DFT results

baddeleyite-type hafnia, F–Nb complex (F_i–Nb_Hf), lowest-energy configuration for each charge state / r²SCAN (remark: the supercell may bias an open shell's anisotropy; not checked against measurements) / gradient of formation energy against tensile biaxial strain, (001) plane, charge -1, p-type limit (EF at VBM): 29 meV/% / strain sensitivity of the charged-state formation energy at the VBM, q = -1, uniaxial tensile stress along [100], signed per unit tensile strain: -11 meV/%